Computed values

We ran DD-PBE0 on self-trapped holes (a peroxide at charge +2) in amorphous Ga-Zn oxide (Ga:Zn = 1:2) (remark: a learned potential made the glass; not checked against measurements, and a related check on crystals missed) and found that its standard deviation of the transition level ε(+2/0) over sites at the valence band maximum is 0.28 eV and its site-to-site spread (1σ) in the +2/0 transition level above E_v for sites at the top of the valence band is 0.30 eV.